First-principles data

formula & space group & case & theory & remark & surface formation energy [J/m^2] \\
\hline
CaLa$_{5}$Au$_{6}$ (001) surface & Immm & 15.7 Å film & GGA-PBEsol & - & 0.79 \\
AgCuO$_{2}$ (001) surface & P2$_{1}$/c & 7.2 Å film & DFT-LDA & doubtful: it includes the strain energy of another functional's geometry & 1.00 \\
BaGa$_{2}$Si$_{2}$ (100) surface & Cmcm & 8.5 Å film & rev-vdW-DF2 & doubtful: it includes the strain energy of another functional's geometry & 0.82 \\
Ru$_{3}$Co$_{2}$Ni (11$\bar{2}$0) surface & P3m1 & 5.3 Å film & GGA-PBEsol & - & 3.18 \\
YbHgSn (11$\bar{2}$0) surface & P6$_{3}$mc & 9.6 Å film & TM & doubtful: it includes the strain energy of another functional's geometry & 1.07 \\
K$_{3}$H$_{2}$F (100) surface & Immm & 9.7 Å film & SevenNet-l3i5 (machine-learned potential) & - & 0.40 \\
V$_{6}$Mo (100) surface & C2/m & 17.8 Å film & r2SCAN+SOC & - & 3.04 \\
ZrRuIrAl (110) surface & F$\bar{4}$3m & 4.4 Å film & revTPSS & doubtful: it includes the strain energy of another functional's geometry & 2.32 \\
CoNiCuAl$_{2}$ (11$\bar{2}$0) surface & P3m1 & 3.9 Å film & PET-OMat-S (machine-learned potential) & - & 1.52 \\
indium sulfide (11$\bar{2}$0) surface & R$\bar{3}$c & 13.1 Å film & DFT-LDA & doubtful: it includes the strain energy of another functional's geometry & 0.67 \\
CeAl$_{2}$Ge$_{2}$ (10$\bar{1}$1) surface & P$\bar{3}$m1 & 9.7 Å film & BEEF-vdW & doubtful: it includes the strain energy of another functional's geometry & 0.76 \\
Ag3Cu & R-3m & (11-20) surface, 7.0 Å film & r2SCAN+D3(BJ)-ATM & - & 1.30 \\
MgPd$_{5}$Ag$_{4}$ (101) surface & P4/mmm & 9.3 Å film & PET-OMat-S (machine-learned potential) & - & 1.27 \\
MnCo4Ge6 & I-42m & (001) surface, 4.3 Å film & PBEsol+SOC & - & 1.73 \\
titanium monoselenide (110) surface & Pnma & 7.5 Å film & PET-OMat-S (machine-learned potential) & - & 1.03 \\
LaPtPdIn & P-6m2 & (11-20) surface, 11.5 Å film & HSE06 hybrid DFT & doubtful: it includes the strain energy of another functional's geometry & 1.10 \\
CuIn$_{2}$AsSe$_{2}$ (100) surface & I$\bar{4}$m2 & 4.2 Å film & GGA-PBEsol & - & 0.39 \\
BaRuRhP2 & I-4m2 & (100) surface, 5.9 Å film & r2SCAN meta-GGA & - & 1.46 \\
Hf$_{2}$NbAg (110) surface & P4/mmm & 9.5 Å film & GGA-PBEsol & - & 1.95 \\
Au5Zn2Ga2 & C2/m & (110) surface, 7.8 Å film & r2SCAN meta-GGA & doubtful: it includes the strain energy of another functional's geometry & 0.57 \\
ScFe4Si2 & P42/mnm & (001) surface, 7.4 Å film & HSE06 hybrid DFT & doubtful: it includes the strain energy of another functional's geometry & 1.69 \\
CaRuNiGa$_{2}$ (100) surface & I$\bar{4}$m2 & 6.2 Å film & GGA-PBEsol & - & 1.58 \\
LiRuO$_{3}$ (11$\bar{2}$0) surface & R3c & 7.5 Å film & r2SCAN meta-GGA & doubtful: it includes the strain energy of another functional's geometry & 1.21 \\
HfNi2As2 & P-3m1 & (11-20) surface, 3.9 Å film & DFT-LDA & doubtful: it includes the strain energy of another functional's geometry & 1.41 \\
rutile germanium dioxide (100) surface & - & 8.9 Å film & MACE-MPA-0 (machine-learned potential) & - & 0.90 \\
Pb$_{4}$SnSeTe$_{4}$ (110) surface & I4mm & 9.5 Å film & r2SCAN+SOC & doubtful: it includes the strain energy of another functional's geometry & 0.17 \\
lanthanum lutetium oxide (11$\bar{2}$0) surface & P3m1 & 7.5 Å film & SCAN & doubtful: it includes the strain energy of another functional's geometry & 1.16 \\
WRh$_{5}$ (10$\bar{1}$0) surface & P$\bar{6}$2m & 12.2 Å film & GGA-PBEsol & - & 3.05 \\
La2Ni2Ga & Cmmm & (100) surface, 5.9 Å film & r2SCAN meta-GGA & - & 1.22 \\
Mg4In5Ga & P4/mmm & (110) surface, 9.1 Å film & r2SCAN meta-GGA & - & 0.61 \\
SnGe3Se3Te & Cm & (010) surface, 4.1 Å film & PET-OMat-S (machine-learned potential) & - & 0.17 \\
MnNi$_{2}$ (001) surface & I4$_{1}$/amd & 5.4 Å film & MEAM (force field) & - & 1.79 \\